Calculated properties

ordered Al<sub>0.25</sub>In<sub>0.5</sub>Ga<sub>0.25</sub>P<sub>0.75</sub>Sb<sub>0.25</sub> (No. 6), +1.6% biaxial strain in the (001) plane | HSE | distance from phosphorus to the furthest atom in its first coordination sphere: 2.674 Å | (001) out-of-plane strain: -0.819 %
ordered In<sub>0.8</sub>Al<sub>0.2</sub>P<sub>0.2</sub>As<sub>0.8</sub> (No. 8), +2% biaxial strain in the (001) plane | r²SCAN | distance from phosphorus to the furthest atom in its first coordination sphere: 2.605 Å | (001) out-of-plane strain: -1.741 %
Zn3P2O8 (P-1), -0.75% uniaxial strain along [010] | HSE | distance from phosphorus to the furthest atom in its first coordination sphere: 1.550 Å | ⟨ε<sub>⊥</sub>⟩: 0.279 %
In2Ga3P4Sb (Cm), -1.2% uniaxial strain along [010] | r²SCAN | distance from phosphorus to the furthest atom in its first coordination sphere: 2.563 Å | ⟨ε<sub>⊥</sub>⟩: 0.288 %
B<sub>5</sub>Al<sub>3</sub>PSb<sub>7</sub> (No. 25), -0.8% uniaxial strain along [100] | r²SCAN | distance from phosphorus to the furthest atom in its first coordination sphere: 2.031 Å | ⟨ε<sub>⊥</sub>⟩: 0.164 %
In3Ga4P6As (Cm), -1.5% biaxial strain in the (100) plane | r²SCAN | distance from phosphorus to the furthest atom in its first coordination sphere: 2.540 Å | (100) out-of-plane strain: 0.977 %
CoRh<sub>3</sub>Bi<sub>4</sub>P<sub>4</sub> (No. 1), -1% biaxial strain in the (100) plane | r²SCAN | distance from phosphorus to the furthest atom in its first coordination sphere: 2.356 Å | (100) out-of-plane strain: 0.525 %
Ca<sub>2</sub>Ag<sub>7</sub>AuP<sub>4</sub> (No. 6), -2.4% biaxial strain in the (001) plane | r²SCAN | distance from phosphorus to the furthest atom in its first coordination sphere: 2.733 Å | (001) out-of-plane strain: 2.424 %
Al<sub>3</sub>Ga<sub>4</sub>N<sub>4</sub>P<sub>3</sub> (No. 44) | r2SCAN+rVV10 | distance from phosphorus to the furthest atom in its first coordination sphere: 2.284 Å
Sr<sub>6</sub>AsP<sub>2</sub>At<sub>3</sub> (No. 12), -2% uniaxial strain along [100] | r²SCAN | distance from phosphorus to the furthest atom in its first coordination sphere: 3.044 Å | ⟨ε<sub>⊥</sub>⟩: 0.518 %
TaTi3P4 (C2), at 8 GPa | r²SCAN | distance from phosphorus to the furthest atom in its first coordination sphere: 2.517 Å | volume change: -4.506 %
POCl<sub>3</sub> (No. 31), at 4.5 GPa | HSE06+D3 | distance from phosphorus to the furthest atom in its first coordination sphere: 1.451 Å | volume change: -27.65 %
Ni8Al2P (Immm), +2.4% uniaxial strain along [100] | r²SCAN | distance from phosphorus to the furthest atom in its first coordination sphere: 2.408 Å | ⟨ε<sub>⊥</sub>⟩: -0.550 %
B<sub>4</sub>NP<sub>2</sub>As (No. 25), at 2 GPa | r2SCAN+D3(BJ) | distance from phosphorus to the furthest atom in its first coordination sphere: 2.008 Å | volume change: -6.317 %
AgPS (No. 62) | HSE | distance from phosphorus to the furthest atom in its first coordination sphere: 2.442 Å
PF<sub>3</sub> (No. 40), at 2 GPa | HSE06+D3 | distance from phosphorus to the furthest atom in its first coordination sphere: 1.580 Å | volume change: -16.78 %
ordered In<sub>0.125</sub>Al<sub>0.875</sub>As<sub>0.875</sub>P<sub>0.125</sub> (No. 8), -3% biaxial strain in the (100) plane | r²SCAN | distance from phosphorus to the furthest atom in its first coordination sphere: 2.537 Å | (100) out-of-plane strain: 1.577 %
In<sub>5</sub>AlP<sub>3</sub>Sb<sub>3</sub> (No. 38), +1.6% uniaxial strain along [010] | r²SCAN | distance from phosphorus to the furthest atom in its first coordination sphere: 2.969 Å | ⟨ε<sub>⊥</sub>⟩: -0.353 %
BaSi7P10 (P1), +0.8% biaxial strain in the (001) plane | HSE | distance from phosphorus to the furthest atom in its first coordination sphere: 2.313 Å | (001) out-of-plane strain: -0.362 %
In2Al4PSb5 (Cm), -2.4% biaxial strain in the (001) plane | HSE | distance from phosphorus to the furthest atom in its first coordination sphere: 2.573 Å | (001) out-of-plane strain: 1.354 %
Zn2PN3 (Cmc21), -2.4% uniaxial strain along [100] | HSE | distance from phosphorus to the furthest atom in its first coordination sphere: 1.713 Å | ⟨ε<sub>⊥</sub>⟩: 0.599 %
Ga3AlP2SbAs (P1), at 4 GPa | HSE | distance from phosphorus to the furthest atom in its first coordination sphere: 2.393 Å | volume change: -4.434 %
Ca5P8 (C2/m), +1% biaxial strain in the (001) plane | HSE | distance from phosphorus to the furthest atom in its first coordination sphere: 2.288 Å | (001) out-of-plane strain: -0.512 %
FePSe (P21/c), -0.75% uniaxial strain along [001] | HSE | distance from phosphorus to the furthest atom in its first coordination sphere: 2.325 Å | ⟨ε<sub>⊥</sub>⟩: 0.110 %